amorphous InGaZnO_x (In/Ga/Zn molar ratio 1/3/2), O atom (bonded to 2 In and 1 Ga; 2.60 Å from the defect) at interstitial H (charge -1; as H on metal; nearest metals Zn at 1.7 Å, In at 1.8 Å, Ga at 2.8 Å, In at 3.2 Å and Zn at 3.2 Å) | r2SCAN (remark: not checked against measurements; a learned potential made the glass; the structure isn't a minimum in HSE06; usually not the lowest form at this charge; without the cell's charged background, about 0.2 eV higher per unit of positive charge; with the core hole its sign may differ) | initial-state contribution to the O 1s binding energy shift from the average over O atoms in the defect-free film -0.07 eV | initial-state O 1s core-level binding energy shift relative to the same atom in the defect-free structure -0.26 eV
InGaZnO4 quenched into the amorphous state at 270 K ps⁻¹, O atom (bonded to 1 In, 1 Ga and 1 Zn; to 2 In, 1 Ga and 1 Zn without the defect; 2.84 Å from the defect) at an O vacancy holding two H (charge 0; as two H on metals; the missing O was bonded to 2 Ga and 1 Zn; nearest metals Zn at 1.8 Å, Ga at 2.0 Å, Ga at 2.2 Å, In at 3.6 Å and Zn at 3.7 Å) | r2SCAN (remark: not checked against measurements; a learned potential made the glass; includes a lasting rearrangement of the glass; with the core hole its sign may differ) | initial-state contribution to the O 1s binding energy shift from the average over O atoms in the defect-free film -0.18 eV | initial-state O 1s core-level binding energy shift relative to the same atom in the defect-free structure -0.89 eV
amorphous InGaZnO_x (In/Ga/Zn molar ratio 3/1/2), O atom (bonded to 2 In and 1 Zn; 3.13 Å from the defect) at an O vacancy (charge 0; the missing O was bonded to 2 In, 1 Ga and 1 Zn; nearest metals Ga at 1.5 Å, In at 1.9 Å, Zn at 2.0 Å, In at 2.6 Å and Ga at 3.0 Å) | r2SCAN (remark: not checked against measurements; a learned potential made the glass; with the core hole its sign may differ) | initial-state contribution to the O 1s binding energy shift from the average over O atoms in the defect-free film -0.35 eV | initial-state O 1s core-level binding energy shift relative to the same atom in the defect-free structure 0.09 eV
amorphous In-Ga-Zn oxide (In:Ga:Zn = 3:1:1), O atom (bonded to 1 In, 1 Ga and 1 Zn; 3.25 Å from the defect) at interstitial H (charge +1; as a hydroxyl; nearest metals Zn at 2.4 Å, Zn at 2.4 Å, In at 2.6 Å, Zn at 2.8 Å and Zn at 2.9 Å) | r2SCAN (remark: not checked against measurements; a learned potential made the glass; without the cell's charged background, about 0.2 eV higher per unit of positive charge; with the core hole its sign may differ) | initial-state contribution to the O 1s binding energy shift from the average over O atoms in the defect-free film 0.29 eV | initial-state O 1s core-level binding energy shift relative to the same atom in the defect-free structure 0.06 eV
amorphous InGaZnO_x (In/Ga/Zn molar ratio 5/1/6), O atom (bonded to 3 In; 3.48 Å from the defect) at interstitial H (charge +1; as a hydroxyl; nearest metals Zn at 2.4 Å, Zn at 2.4 Å, In at 2.5 Å, Zn at 2.8 Å and In at 2.9 Å) | r2SCAN (remark: not checked against measurements; a learned potential made the glass; without the cell's charged background, about 0.2 eV higher per unit of positive charge; with the core hole its sign may differ) | initial-state contribution to the O 1s binding energy shift from the average over O atoms in the defect-free film -0.02 eV | initial-state O 1s core-level binding energy shift relative to the same atom in the defect-free structure -0.01 eV
amorphous In-Ga-Zn oxide (In:Ga:Zn = 2:1:1), O atom (bonded to 2 In, 1 Ga and 1 Zn; 3.68 Å from the defect) at an O vacancy holding one H (charge +1; as H on metal; the missing O was bonded to 1 In, 1 Ga and 2 Zn; nearest metals In at 1.9 Å, Zn at 2.0 Å, Zn at 2.1 Å, Ga at 2.2 Å and Ga at 3.6 Å) | r2SCAN (remark: not checked against measurements; a learned potential made the glass; without the cell's charged background, about 0.2 eV higher per unit of positive charge; with the core hole its sign may differ) | initial-state contribution to the O 1s binding energy shift from the average over O atoms in the defect-free film 0.07 eV | initial-state O 1s core-level binding energy shift relative to the same atom in the defect-free structure -0.06 eV
amorphous InGaZnO_x (In/Ga/Zn molar ratio 1/1/4), O atom (bonded to 1 Ga and 3 Zn; 3.16 Å from the defect) at an O vacancy (charge +2; the missing O was bonded to 2 Ga and 1 Zn; nearest metals Zn at 2.6 Å, Ga at 3.0 Å, Zn at 3.1 Å, Ga at 3.1 Å and In at 3.1 Å) | r2SCAN (remark: not checked against measurements; a learned potential made the glass; includes a lasting rearrangement of the glass; without the cell's charged background, about 0.2 eV higher per unit of positive charge; with the core hole its sign may differ) | initial-state contribution to the O 1s binding energy shift from the average over O atoms in the defect-free film 0.21 eV | initial-state O 1s core-level binding energy shift relative to the same atom in the defect-free structure -0.05 eV
amorphous In-Ga-Zn oxide (In:Ga:Zn = 1:2:1), O atom (bonded to 2 Ga and 1 Zn; 3.00 Å from the defect) at an O vacancy (charge +2; the missing O was bonded to 1 In, 1 Ga and 1 Zn; nearest metals Zn at 2.1 Å, Ga at 2.7 Å, In at 2.9 Å, Zn at 3.4 Å and Ga at 3.5 Å) | r2SCAN (remark: not checked against measurements; a learned potential made the glass; includes a lasting rearrangement of the glass; without the cell's charged background, about 0.2 eV higher per unit of positive charge; with the core hole its sign may differ) | initial-state contribution to the O 1s binding energy shift from the average over O atoms in the defect-free film 0.18 eV | initial-state O 1s core-level binding energy shift relative to the same atom in the defect-free structure 0.10 eV
amorphous InGaZnO_x (In/Ga/Zn molar ratio 4/2/3), O atom (bonded to 1 In, 1 Ga and 1 Zn; 3.54 Å from the defect) at an O vacancy holding one H (charge +1; as H on metal; the missing O was bonded to 1 In, 1 Ga and 1 Zn; nearest metals Ga at 2.0 Å, Zn at 2.0 Å, In at 2.2 Å, In at 3.2 Å and In at 3.3 Å) | r2SCAN (remark: not checked against measurements; a learned potential made the glass; includes a lasting rearrangement of the glass; without the cell's charged background, about 0.2 eV higher per unit of positive charge; with the core hole its sign may differ) | initial-state contribution to the O 1s binding energy shift from the average over O atoms in the defect-free film -0.21 eV | initial-state O 1s core-level binding energy shift relative to the same atom in the defect-free structure -0.08 eV
amorphous InGaZnO_x (In/Ga/Zn molar ratio 2/1/2), O atom (bonded to 1 In and 2 Ga; 3.67 Å from the defect) at interstitial H (charge +1; as a hydroxyl; nearest metals In at 2.5 Å, Ga at 2.7 Å, In at 2.7 Å, In at 2.9 Å and Ga at 2.9 Å) | r2SCAN (remark: not checked against measurements; a learned potential made the glass; without the cell's charged background, about 0.2 eV higher per unit of positive charge; with the core hole its sign may differ) | initial-state contribution to the O 1s binding energy shift from the average over O atoms in the defect-free film -0.38 eV | initial-state O 1s core-level binding energy shift relative to the same atom in the defect-free structure 0.11 eV
amorphous InGaZnO_x (In/Ga/Zn molar ratio 1/3/6), O atom (bonded to 1 In, 1 Ga and 1 Zn; 3.33 Å from the defect) at an O vacancy (charge 0; the missing O was bonded to 2 In, 1 Ga and 1 Zn; nearest metals Zn at 1.8 Å, In at 1.8 Å, Ga at 2.3 Å, In at 2.6 Å and Zn at 3.3 Å) | r2SCAN (remark: not checked against measurements; a learned potential made the glass; it may ionize in a larger cell; with the core hole its sign may differ) | initial-state contribution to the O 1s binding energy shift from the average over O atoms in the defect-free film -0.71 eV | initial-state O 1s core-level binding energy shift relative to the same atom in the defect-free structure -0.02 eV
amorphous In-Ga mixed oxide with a molar In-to-Ga ratio of 2:1, O atom (bonded to 3 In; 3.23 Å from the defect) at an O vacancy holding one H (charge -1; as H on metal; the missing O was bonded to 3 In and 1 Ga; nearest metals In at 1.7 Å, Ga at 2.2 Å, In at 2.2 Å, Ga at 2.5 Å and Ga at 3.5 Å) | r2SCAN (remark: not checked against measurements; a learned potential made the glass; metals trap two of the electrons, and in HSE06 such forms are almost never as stable as charge +1; without the cell's charged background, about 0.2 eV higher per unit of positive charge; with the core hole its sign may differ) | initial-state contribution to the O 1s binding energy shift from the average over O atoms in the defect-free film 0.11 eV | initial-state O 1s core-level binding energy shift relative to the same atom in the defect-free structure -0.01 eV